DFT results

[MS1] RuIn2 in Fddd: density of states within about 0.2 eV of the Fermi level = 0.121 states/eV per atom
[PBEsol] BaLaPt2Bi2 in P-3m1: computed band gap = 0.00 eV
[HSE06] Ba2GeO4 in I4/mmm, +1% uniaxial strain along [001]: volume = 14.8 Å³/atom
[GAM] hexagonal LiClF₂ in P6₃/mmc, No. 194: mean electron mass = 0.97 m_e
[PBEsol] Fr2Tl2I3Br in Pm, -2% uniaxial strain along [001]: energy relative to the unstrained cell = 0.474 meV/atom, uniaxial stress, positive in tension = -0.159 GPa
[PET-OMat-S (machine-learned potential)] hexagonal TaRuCo intermetallic in P6₃/mmc, No. 194, at 6 gigapascals (remark: without LO-TO splitting): top optical phonon = 258 cm-1
[MACE-MPA-0 (machine-learned potential)] Ga3Al2P2Sb3 in R3m: shear modulus (Hill average) = 28.70 GPa, Young's modulus (Hill average) = 74.59 GPa, elastic constant C11 = 104.2 GPa, elastic constant C12 = 42.24 GPa, elastic constant C13 = 35.80 GPa, elastic constant C33 = 121.6 GPa
[r2SCAN] GaGe2Sb in I-42d, at 3 GPa (remark: without LO-TO splitting): top optical phonon = 294 cm-1